DFT results

* gaseous SbO(OH), name: hydroxooxoantimony: r2SCAN-D4//ωB97X-D3(BJ) (remark: not checked against measurements) IE_v 9.98 eV, first adiabatic ionization energy 9.68 eV, electron affinity (vertical) 1.12 eV, electron affinity (adiabatic) 1.37 eV, vertical detachment energy (VDE) of the anion 1.43 eV
* gaseous ZrCl(OMe)3, name: chlorotrimethoxozirconium: PBE0-D3(BJ)//ωB97X-D3(BJ) (remark: not checked against measurements) IE_v 9.62 eV, first adiabatic ionization energy 9.29 eV
* gaseous NiCp(OH), name: (cyclopentadienyl)(hydroxo)nickel: r2SCAN-D4//ωB97X-D3(BJ) (remark: not checked against measurements) IE_v 7.97 eV, first adiabatic ionization energy 7.70 eV
* gaseous Pt(acac), name: (acetylacetonato)platinum: ωB97M-V//ωB97X-D3(BJ) (remark: not checked against measurements) IE_v 7.48 eV, first adiabatic ionization energy 7.06 eV, electron affinity (vertical) 0.72 eV, electron affinity (adiabatic) 1.09 eV, vertical detachment energy (VDE) of the anion 1.41 eV
* gaseous AlCl3(NMe3), name: trichloro(trimethylamine)aluminium: B2GP-PLYP-D3(BJ)//ωB97X-D3(BJ) (remark: not checked against measurements) IE_v 10.61 eV, first adiabatic ionization energy (cation fragmented but still loosely held together) 9.34 eV, adiabatic EA with the anion optimized to a complex of weakly interacting fragments 0.25 eV, vertical detachment energy of the anion (weakly bound fragments) 4.00 eV
* gaseous WS3, name: tungsten trisulfide: r2SCAN-D4//ωB97X-D3(BJ) (remark: not checked against measurements) IE_v 8.76 eV, first adiabatic ionization energy 8.63 eV, electron affinity (vertical) 3.31 eV, electron affinity (adiabatic) 3.66 eV
* gaseous SiCl2(OH)2, name: dichlorodihydroxysilane: PBE0-D3(BJ)//ωB97X-D3(BJ) (remark: not checked against measurements) IE_v 11.32 eV, first adiabatic ionization energy 10.82 eV, electron affinity (adiabatic) 0.23 eV, vertical detachment energy (VDE) of the anion 2.86 eV
* gaseous Hf(SH)3, name: tris(sulfanyl)hafnium: CCSD(T)//ωB97X-D3(BJ) (remark: not checked against measurements) IE_v 7.31 eV, first adiabatic ionization energy 6.98 eV, electron affinity (vertical) 1.28 eV, EA (adiabatic, to the rearranged anion) 3.63 eV, VDE of the anion after isomerisation 4.60 eV